Computed values

A Zn atom (bonded to 4 O; 2.97 Å from the defect) at interstitial H (charge -1; as H on metal; nearest metals Ga at 1.5 Å, Zn at 2.3 Å, Ga at 2.5 Å, Ga at 2.9 Å and Zn at 3.0 Å) in amorphous InGaZnO4 (a-InGaZnO4) was studied in LAK on r2SCAN geometries (remark: such values missed their lab check; a learned potential made the glass; the structure isn't a minimum in HSE06; usually not the lowest form at this charge), where its ⁶⁷Zn C_Q equals 15.4 MHz.